Within ωB97M-V//ωB97X-D3(BJ), gaseous Co(NH2)(iPr-amd)⁻ (anion of: amido(N,N'-diisopropylacetamidinato)cobalt) is found to have a spin degeneracy of the electronic ground state of 3.
gaseous WCl5(py)⁺ (cation of: pentachloro(pyridine)tungsten) was studied in ωB97M-V//ωB97X-D3(BJ), where its spin degeneracy of the electronic ground state equals 1.
Within ωB97M-V//ωB97X-D3(BJ), gaseous IrF4I2 (remark: a species has a lower, rearranged form) is found to have a ground-state spin degeneracy 2S+1 of 4.
Within ωB97M-V//ωB97X-D3(BJ), gaseous Co(iPr-amd)2⁺ (cation of: bis(N,N'-diisopropylacetamidinato)cobalt) is found to have a spin degeneracy of the electronic ground state of 3.